Computed values

Formula & Space group & System & Theory & Remark & Result \\
\hline
bare ruthenium(0001) & - & reaction CoCp(CO)2 → CoCp(CO)2* (between the inhibitors; CoCp(CO)2 = dicarbonyl(cyclopentadienyl)cobalt) at a full inhibitor layer of bis(dimethylamino)dimethylsilane (bound by SiMe2(NMe2)2 → SiC6H17N2* + ½ H2; 1.9 per nm²), 1.57 nm² surface unit cell & optB88-vdW//r²SCAN+rVV10 & not checked against measurements; the inhibitors move aside, over an unknown barrier; the top may be a constrained point on the way into the layer & saddle-point energy relative to the isolated reactants -0.34 eV; activation barrier relative to the adsorbed state 0.32 eV \\
a free-standing (101) film of 6 cation layers cut from polar orthorhombic (Pca21) ZrO2 & - & polar axis c, with 1 × (OH⁻ added on the positive face and H⁺ added on the negative face) per 37 Å² cell & r²SCAN+rVV10 & not checked against measurements & relative polar displacement (film center/bulk, along P_bulk) 115 %; absolute in-plane polar displacement of the cations with respect to the anions at mid-film 0.232 Å; u_cation − u_anion at the slab center, projected on the normal pointing to the positive face 0.237 Å \\
gas-phase ion-pair formation e⁻ + SiMe → Si⁺ + CH3⁻ + e⁻ & - & - & B2GP-PLYP-D3(BJ)//ωB97X-D3(BJ) & not checked against measurements & thermochemical threshold at 0 K 10.94 eV \\
a-InGaZnO4 model prepared by cooling at 270 K/ps & - & O atom (bonded to 3 Ga and 1 Zn; 3.10 Å from the defect) at interstitial H (charge -1; as a hydroxyl; nearest metals Zn at 2.5 Å, Ga at 2.8 Å, In at 2.9 Å, Zn at 3.0 Å and Ga at 3.1 Å) & r2SCAN meta-GGA & not checked against measurements; a learned potential made the glass; metals trap two of the electrons, and in HSE06 such forms are almost never as stable as charge +1; includes a lasting rearrangement of the glass; without the cell's charged background, about 0.2 eV higher per unit of positive charge; with the core hole its sign may differ & O 1s XPS binding energy shift (initial-state approximation) referenced to the mean of all O sites in the defect-free film 0.56 eV; O 1s BE shift (initial state only, same atom, defective minus pristine) -0.13 eV \\
gaseous Au(CO) & - & name: carbonylgold & ωB97X-D3(BJ) & - & E_ZPE 0.164 eV \\
reaction SiCl2N(C(CH3)(NCH3))(CH3)* → Me-amd* + SiCl2* on Ni/Si-terminated NiSi(010) (axes b < a < c) & - & Me-amd: N,N'-dimethylacetamidinate & rev-vdW-DF2 & not checked against measurements & surface reaction energy ΔE, each adsorbate in its own cell -0.59 eV \\
Si(100)-2×1 saturated with one OH and one H per dimer (OH groups aligned on one side of the row) & - & band of the O-H stretch of hydrogen-bonded OH bonded to Si (one mode per cell) at the reacting site after the step O-H* + Hf(NEtMe)4 → O-Hf(NEtMe)3* + HNEtMe, 1.2 nm² supercell & r²SCAN+rVV10 & the product may have lower forms & average length of the stretching bonds 0.996 Å; Cartesian interatomic force constant along the bond 33.7 eV/Å²; d(H···N) 1.82 Å \\
gas-phase reaction [Ca(NH2)2]2 → 2 Ca(NH2)2 & - & - & a collision-limit estimate on r²SCAN-D4//PBE0-D3(BJ) & not checked against measurements & upper bound on log10(k∞/s⁻¹) at 200 °C -11.9; upper bound on log10(k∞/s⁻¹) at 300 °C -6.4; upper bound on log10(k∞/s⁻¹) at 400 °C -2.5 \\
isolated neutral Br–Bi atom pair & - & lowest state found, head-on (180° c.m. scattering), c.m. energies & scalar-relativistic CCSD(T) & not checked against measurements & r_min at 300 eV 0.972 Å; r_min at 1000 eV 0.720 Å; r_min at 3000 eV 0.522 Å \\
amorphous 4:2:3 indium-gallium-zinc oxide & - & Zn atom (bonded to 4 O at 1.90 to 2.24 Å), quenched sample no. 6, free of defects & r²SCAN with semicore states & such values missed their lab check; a learned potential made the glass; the sign means little, as η is near 1 & ⁶⁷Zn NQCC (C_Q) 31.2 MHz \\
dissociation of an isolated TiCl(NH3) molecule into Ti(NH3) and Cl⁻ upon capture of a free electron & - & - & B2GP-PLYP-D3(BJ)//ωB97X-D3(BJ) & not checked against measurements; a ground state's spin is unsure & thermochemical threshold at 0 K 1.25 eV \\
an isolated pair of neutral K and Rb atoms & - & lowest electronic state found & scalar-relativistic r²SCAN & - & highest occupied molecular orbital (HOMO) energy at r = 0.6 Å -5.43 eV; highest occupied molecular orbital (HOMO) energy at r = 0.7 Å -4.35 eV; highest occupied molecular orbital (HOMO) energy at r = 0.8 Å -2.94 eV; highest occupied molecular orbital (HOMO) energy at r = 0.9 Å -2.07 eV; highest occupied molecular orbital (HOMO) energy at r = 1 Å -2.99 eV; highest occupied molecular orbital (HOMO) energy at r = 1.1 Å -2.75 eV \\
β-Ga2O3 & C2/m & Hf on Ga's site, on the 4i site with 6 O neighbours at a mean 2.00 Å, in the growth that favours it most, with chemical potentials relative to the elements of -4.68 eV for Hf and -0.17 eV for Ga & r²SCAN with HSE06 band edges + a hydrogenic model with r²SCAN's band mass & not checked against measurements & ΔEf(q = 0) with the Fermi energy at the VBM 1.47 eV \\
decomposition of chemisorbed or physisorbed CH3C(CH2)OH to surface-bound CH3C(CH)OH and H on Al/Rh-terminated RhAl(110) & - & - & harmonic transition-state theory on optB88-vdW//rev-vdW-DF2 & the same calculation in rev-vdW-DF2 missed its lab check on barriers & lg(k_fwd/s⁻¹) at 200 °C 8.0; lg(k_fwd/s⁻¹) at 300 °C 8.8; lg(k_fwd/s⁻¹) at 400 °C 9.4; log₁₀(k_−1/s⁻¹), reverse step, per site with θ = 1 for each reacting adsorbate, T = 300 °C 8.2; log10 of the reaction probability per incident gas molecule at 300 °C -0.4 \\
Si2N2O & Cmc21 & missing Si atom, spin state with total moment 0 μB for defect charge -2 and 1 μB for defect charge -3, metastable form of the defect at charge -2 & r2SCAN meta-GGA & - & generalized coordinate change ΔQ, charge states -2/-3 6.24 amu^½ Å; max. atomic displacement, -2/-3 0.73 Å \\
ScRh3B & Pm-3m & at the r2SCAN equilibrium geometry & HSE06 + Boltzmann transport with a constant mean free path & not checked against measurements & [ρ(B) − ρ(0)]/ρ(0) (orbital, B ⊥ J, mean of three axes, Bλ = 100 T nm) 0.99 %; [ρ(B) − ρ(0)]/ρ(0) (orbital, B ⊥ J, mean of three axes, Bλ = 1000 T nm) 24 %; three-axis-averaged longitudinal orbital magnetoresistance at Bλ = 100 T·nm 0.92 %; three-axis-averaged longitudinal orbital magnetoresistance at Bλ = 1000 T·nm 23 % \\
ScRh3C & Pm-3m & at the r2SCAN equilibrium geometry & r2SCAN meta-GGA & its Fermi surface is small, so slight doping could change this greatly & ρλ at constant λ 174 ×10⁻¹⁶ Ω m² \\
the gas-phase reaction MoF2(OH)3 → MoF(OH)3 + F & - & - & ωB97M-V//PBE0-D3(BJ) & - & bond-breaking enthalpy at 298 K 426.2 kJ mol⁻¹; Gibbs free energy of reaction at 298 K and 1 bar 383 kJ mol⁻¹; Gibbs free energy of reaction at 500 K and 1 bar 355 kJ mol⁻¹; Gibbs free energy of reaction at 700 K and 1 bar 326 kJ mol⁻¹ \\
F⁻ attack on a Si(OH)3-GeH3 cluster representing SiGe with Si–Ge bond rupture in aqueous medium & - & associative pathway, 3 additional explicit waters, etchant concentration 1 mol/L & LC-ωPBE-D3(BJ)/SMD//B3LYP-D4 & this method missed its lab check & relative free energy of the product complex (PC) at 25 °C, with the sum of the isolated reactants set to zero -55.5 kJ mol⁻¹ \\
ZrN & Fm-3m & random distribution of C on the N sublattice, N-site fraction 12%, overall site fraction 5.8/100 & GGA-PBEsol & - & typical dNN(C–C) 3.24 Å; typical distance d(C–N) to the closest N atom 3.22 Å; typical distance d(C–Zr) to the closest Zr atom 2.27 Å; typical dNN(N–N) 3.21 Å; typical distance d(N–Zr) to the closest Zr atom 2.28 Å; typical dNN(Zr–Zr) 3.21 Å \\
amorphous 2:2:1 indium-gallium-zinc oxide & - & O atom (of a hydroxyl; neighbours Zn at 2.04 Å (which has 5 O), In at 2.23 Å (6 O), In at 2.38 Å (7 O); H at 0.970 Å; 0.97 Å from the defect) at interstitial H (charge +1; as a hydroxyl; nearest metals In at 2.5 Å, In at 2.7 Å, In at 2.7 Å, In at 2.7 Å and Zn at 2.7 Å) & LAK ΔSCF on r²SCAN geometries & a learned potential made the glass; includes a lasting rearrangement of the glass; without the cell's charged background, about 0.2 eV higher per unit of positive charge & EB(O 1s) − ⟨EB(O 1s, defect-free film)⟩ 1.20 eV \\
anatase TiO2 with 4 Sn for Ti in 8 formula units & - & one quasi-random cell, stress-free, space group P2221 & r²SCAN+rVV10 & not checked against measurements & fractional contribution of oxygen to the valence band edge 0.96; Ti character of the CBM 0.98 \\
an SnS-type monolayer of SnSe & - & at +1% biaxial strain, relaxed from a polar start & r²SCAN+rVV10 & not checked against measurements & 2D stress σ along the armchair direction (σ > 0 for tension) 0.35 N/m; normal component of the 2D stress tensor along zigzag (tension-positive convention) 0.57 N/m \\
polar orthorhombic (Pca21) Hf0.5Zr0.5O2 with Ca on 6.25% of the cation sites and compensating vacancies on 3.12% of the O sites & - & (001)-oriented film at 0% biaxial strain, single Hf15Zr15Ca2O62 special quasirandom structure & r²SCAN+rVV10 & - & Z*(Ca), mean 2.54 e; Z*(Hf), mean 5.18 e; Z*(Zr), mean 5.27 e; Z*(O), mean -2.61 e \\